Calculated properties

At the r2SCAN+rVV10 level, monoclinic MoTe<sub>2</sub>(001) grown on orthorhombic MoO<sub>3</sub>(100) shows a shortest interatomic distance across the interface of 3.04 Å and an interfacial dipole shift of -1.99 eV.
At the r2SCAN+rVV10 level, the interface between Rh(111) and MoSi<sub>2</sub>(110) (remark: this method failed its lab check) shows an interfacial work of separation of 5.17 J/m2, a min(W<sub>sep</sub>, 2γ_metal) of 5.17 J/m2 and an equilibrium contact angle of 21 °.
At the DFT-r2SCAN level, PdCu/AlGaAs<sub>2</sub>(001) shows an interface energy E<sub>int</sub> of 0.11 J/m2.
According to r2SCAN+rVV10, tetragonal IrO<sub>2</sub>(101) grown on tetragonal PdSe(110) (remark: this method failed a lab check: work of separation) has an interfacial work of separation of 0.53 J/m2.
According to r2SCAN with HSE06 band edges, Ru<sub>2</sub>Si/CdS(10-10) (remark: this method failed a lab check: a barrier's change between two contacts on one III–V crystal; this method failed a lab check: a barrier's change between two nitrides or other such compounds on Si or Ge) has an n-SBH of 0.10 eV and a p-SBH of 2.06 eV.
At the r2SCAN+rVV10 level, trigonal PtSe<sub>2</sub>(0001) grown on cubic SnTe(100) shows a shortest interatomic distance across the interface of 3.27 Å and an interfacial dipole shift of 0.63 eV.
According to r2SCAN+rVV10 with HSE06 band edges, tetragonal FeF<sub>2</sub>(001) grown on tetragonal InGaSb<sub>2</sub>(001) [zincblende (100)] has a valence-band offset (film minus the substrate) of -1.56 eV and a conduction-band offset (film minus the substrate) of 2.04 eV.
At the r2SCAN+rVV10 with HSE06 band edges level, the Ni(111)/1L-WSSe (S side down) contact (remark: this method failed a lab check: a barrier's change between two contacts, against spectra) shows an n-SBH of 0.717 eV and a p-SBH of 1.213 eV.
According to r2SCAN+rVV10, the interface between Ni(111) and IrSi(010) (remark: this method failed its lab check) has an interfacial work of separation of 4.12 J/m2, a min(W<sub>sep</sub>, 2γ_metal) of 4.12 J/m2 and an equilibrium contact angle of 48 °.
According to dielectric-dependent PBE0, a-Ga<sub>0.8</sub>Ho<sub>0.2</sub>O<sub>1.5</sub>/GaN (remark: a learned potential made the glass; 4f levels left out) has a calculated insulator band gap of 5.074 eV.
According to DFT-r2SCAN, the crystalline Mo<sub>3</sub>ZrN<sub>4</sub>/a-HfO<sub>2</sub> interface, with 2 interfacial O atoms per nm² (remark: a learned potential made the glass) has a work function Φ of the detached electrode of 4.777 eV and a work of separation with slabs frozen at the interface geometry of 4.132 J/m2.
At the DFT-r2SCAN level, Ti<sub>3</sub>Pd<sub>5</sub>/AlGaN<sub>2</sub>(10-10) shows an interface energy E<sub>int</sub> of 0.42 J/m2.
According to r2SCAN+rVV10, tetragonal Ti<sub>5</sub>Si<sub>4</sub>(001) grown on tetragonal K<sub>2</sub>PdCl<sub>4</sub>(001) (remark: this method failed a lab check: work of separation) has an interfacial work of separation of 2.00 J/m2.
According to DFT-r2SCAN, a-Ga<sub>0.6</sub>La<sub>0.4</sub>O<sub>1.5</sub>/4H-SiC (remark: a learned potential made the glass) has a mass density of the insulator of 5.375 g/cc and an insulator ε<sub>∞</sub> of 3.590.
At the DFT-r2SCAN level, ScH<sub>2</sub>/GaN(0001) shows an interface energy E<sub>int</sub> of 0.41 J/m2.
According to DFT-r2SCAN, TiN/AlGaSb<sub>2</sub>(110) has an interface energy E<sub>int</sub> of 1.61 J/m2.
According to r2SCAN with HSE06 band edges, Au2Ga on InGaP2(001) (remark: this method failed its lab check) has an n-SBH of 1.03 eV and a p-SBH of 0.70 eV.
According to r2SCAN+rVV10, TaN(10-10) [P-6m2] grown on cubic Li<sub>3</sub>Sb(100) (remark: this method failed a lab check: work of separation) has an interfacial work of separation of 1.49 J/m2.
At the r2SCAN+rVV10 level, P6/mmm YSi2(10-11) on Pm-3n Nb3Ge(100) shows an interfacial work of separation of 2.99 J/m2, a shortest interatomic distance across the interface of 2.42 Å and a CPD of 0.43 eV.
According to r2SCAN+rVV10, F-43m GaP(100) on P212121 As2O5(100) has an interfacial work of separation of 1.64 J/m2, a shortest interatomic distance across the interface of 1.88 Å and an interfacial dipole shift of -0.70 eV.
According to r2SCAN+rVV10 with HSE06 band edges, P4/mmm MnIr(110) on P63/mmc Mg3BN3(10-10) (remark: this method failed a lab check: a barrier's change between two metals on one substrate) has an n-SBH of 1.09 eV and a p-SBH of 1.49 eV.
According to DFT-r2SCAN, TiGa3 on 6H-SiC(0001) has an interface energy E<sub>int</sub> of 1.58 J/m2.
According to r2SCAN with HSE06 band edges, Pt3In on GaN(0001) (remark: this method failed its lab check) has an n-SBH of 1.42 eV and a p-SBH of 1.73 eV.
At the DFT-r2SCAN level, TiAl2 on AlGaAs2(110) shows an interface energy E<sub>int</sub> of 0.91 J/m2.